Calculated properties

According to HISS, a sheet of H2P2ZrO6 has a calculated largest Eg near the Fermi energy of 7.109 eV and a calculated E_LUMO − E_HOMO of 7.109 eV. According to DFT (PBEsol), a W-for-Nb substitution (W(Nb)) (next to 8 Nb) in Nb3Rh (space group P4/mmm) (1-in-24 replacement) has an energy of substitution of 0.20 eV. According to r2SCAN meta-GGA, a neutral vacancy on the Ni sublattice (V(Ni)) in Hf5NiSb3 (space group P63/mcm) (pure-element reservoirs, 36-atom supercell) has a formation enthalpy of 1.13 eV. At the DFT (PBEsol) level, a (100) thin film of Fe7Ni3 (roughly 13 Å in thickness, a {110} face of the cubic parent, outermost iron substituted with manganese) shows a mean nearest-neighbour (NN) spacing of 2.441 Å, a z_max − z_min of the atomic positions of 11.73 Å and a distance from a substituent to the closest unsubstituted atom of the slab of 2.497 Å.